DFT results

LAK gives BaGa$_2$In$_2$O$_7$ in R32 an electron effective mass m* of 0.44 m_e.
vdW-DF-C09 gives LiZrRhGe in F$\bar{4}$3m (remark: doubtful) an electron effective mass m* of 4.91 m_e.
r2SCAN gives HgBe4SSe4 in R3m an electron effective mass m* of 0.31 m_e.
r2SCAN+D3(BJ) gives dimorphite (As4S3) in Pnma (+1% biaxial strain in the (001) plane, other dimensions held) an electron effective mass m* of 1.02 m_e.
HSE06 gives AlBiO$_3$ in C2/m (remark: doubtful: two programs disagree under PBEsol) an electron effective mass m* of 0.68 m_e.
r2SCAN predicts that Ti$_3$SnO$_8$ in P2 (-0.75% uniaxial strain along [100]) has an electron effective mass m* of 1.54 m_e.
r2SCAN predicts that InGaAl₅N₇ in R3m has an electron effective mass m* of 0.37 m_e.
GFN1-xTB (tight binding) predicts that W$_3$SSe$_5$ in Cm (remark: doubtful: it relaxed to a cell whose proportions differ from the given one's by over 8%) has an electron effective mass m* of 0.61 m_e.
TASK gives N$_3$Cl in Cmc2$_1$ (at 4 GPa) an electron effective mass m* of 1.59 m_e.
HSE06 gives Ba$_3$MoO$_6$ in C2/m (+4.5% shear strain between [100] and [010]) an electron effective mass m* of 0.81 m_e.
PBEsol predicts that SrLu$_2$HfO$_6$ in R$\bar{3}$ (-2% biaxial strain in the (0001) plane) has an electron effective mass m* of 0.43 m_e.
vdW-DF3-opt1 gives Si$_6$H$_{16}$O$_4$P$_2$ in P$\bar{1}$ an electron effective mass m* of 0.68 m_e.